crystal; symmetry; functional; result
Y3CoSn2; Pnma; r2SCAN; "Co-site μ_spin magnitude (incl. SOC) 1.47 μ_B; net spin magnetisation including spin-orbit coupling 0.35 μB per formula unit"
Pd4Pt5Zn2; C2/m; r2SCAN; "L* (CIELAB colour) 85; CIE 1976 a* coordinate 1; CIELAB b* 4; C* 4"
NiCO3; Pna21, No. 33; r2SCAN+U; magnetic moment per atom 0.0 μB per atom
HgNb2Te4; P3m1; HSE06; largest sphere-integrated Nb moment magnitude 0.69 μ_B
Sm2AlGe6; C2/m, No. 12; r2SCAN; "mean Bader charge on samarium atoms 1.48 e; mean Bader charge on aluminum atoms 1.69 e; mean Bader charge on germanium atoms -0.77 e"
Hf4V2C3S3; C2/c, No. 15; r2SCAN; cell volume per atom 14 Å³ per atom
BaNi4Ga2; P42/mnm, No. 136; r2SCAN; magnetic moment per atom 0.2 μB per atom
CsNa2Cd2Cl7; I4/mmm, No. 139; r2SCAN+rVV10; basal-plane hole effective mass 1.3 m_e
Hf4FeCo2; R-3m; r2SCAN; resistivity × MFP, worst axis 21.0 ×10⁻¹⁶ Ω m²
TaNb3Se6; P6322, No. 182; r2SCAN; "mean Ta Bader volume 15.3 Å^3; mean Nb Bader volume 14.7 Å^3; mean Se Bader volume 24.9 Å^3"
LaAc5P6; C2/m; r2SCAN+rVV10; "P 3p orbital occupancy per atom 3.9; band center ε_3p − E_VBM of occupied P states -1.27 eV"
L12 LuAl3; Pm-3m; r2SCAN; "interband part of Im ε(ω) at a photon energy of 3 eV 23; interband part of Im ε(ω) at a photon energy of 5 eV 7.6"